Calculated properties

amorphous SiO2 with 4.1 OH per nm², reaction O-H* + RuO4 → O-RuO3(OH)*, 1.45 nm² cell, gas at 10 Pa / transition-state theory on r2SCAN+rVV10 (remark: this method missed its lab check on sticking probabilities; one patch of a glass that a learned potential made; the product can fall back, so it assumes a further step that takes 1 s; the slab has a lower form) / log10 of the net rate per site in s⁻¹ at 150 °C, ignoring competing reactions -19.1 / log10 of the net rate per site in s⁻¹ at 250 °C, ignoring competing reactions -17.8 / log10 of the net rate per site in s⁻¹ at 350 °C, ignoring competing reactions -16.9 / log10 of the net rate per site in s⁻¹ at 450 °C, ignoring competing reactions -16.2